First-principles data

MS1 predicts that HgBa2AsP (space group Cmc21) (remark: doubtful: it includes the strain energy of another functional's geometry) has an energy of mixing from Ba2HgAs2 and Ba2HgP2 in the Cmc21 structure of -1.135 meV/atom.